Computed values

hP12-tungsten diboride was studied in rev-vdW-DF2, where its shortest B-B distance equals 1.737 Å, its shortest B-W distance equals 2.219 Å and its shortest W-W distance equals 3.009 Å.
Ru2B3 [#194] was studied in rev-vdW-DF2, where its shortest B-B distance equals 1.854 Å, its shortest B-Ru distance equals 2.185 Å and its shortest Ru-Ru distance equals 2.817 Å.
CrB-type niobium monoboride was studied in rev-vdW-DF2, where its shortest B-B distance equals 1.882 Å, its shortest B-Nb distance equals 2.409 Å and its shortest Nb-Nb distance equals 2.924 Å.
Within r2SCAN, the (30-32)[1-210] symmetric tilt grain boundary in AlB2-type TiB2 is found to have a shortest B-B distance of 1.68 Å, a shortest B-Ti distance of 2.25 Å and a shortest Ti-Ti distance of 2.66 Å.
AlB2-type niobium diboride [#191] was studied in rev-vdW-DF2, where its shortest B-B distance equals 1.790 Å, its shortest B-Nb distance equals 2.444 Å and its shortest Nb-Nb distance equals 3.101 Å.
Within rev-vdW-DF2, V3B2 [P4/mbm] is found to have a shortest B-B distance of 1.784 Å, a shortest B-V distance of 2.266 Å and a shortest V-V distance of 2.579 Å.
Ni2B [I4/mcm] was studied in rev-vdW-DF2, where its shortest B-B distance equals 2.127 Å, its shortest B-Ni distance equals 2.125 Å and its shortest Ni-Ni distance equals 2.373 Å.
Within rev-vdW-DF2, Co3B [Pnma] is found to have a shortest B-B distance of 3.044 Å, a shortest B-Co distance of 2.013 Å and a shortest Co-Co distance of 2.420 Å.
Nb3B4 [#71] was studied in rev-vdW-DF2, where its shortest B-B distance equals 1.809 Å, its shortest B-Nb distance equals 2.374 Å and its shortest Nb-Nb distance equals 2.921 Å.
Within rev-vdW-DF2, tau-Ni23B6 is found to have a shortest B-B distance of 3.322 Å, a shortest B-Ni distance of 2.068 Å and a shortest Ni-Ni distance of 2.364 Å.
Within rev-vdW-DF2, CrB-type tantalum monoboride is found to have a shortest B-B distance of 1.891 Å, a shortest B-Ta distance of 2.396 Å and a shortest Ta-Ta distance of 2.910 Å.
V3B4 [#71] was studied in rev-vdW-DF2, where its shortest B-B distance equals 1.727 Å, its shortest B-V distance equals 2.210 Å and its shortest V-V distance equals 2.682 Å.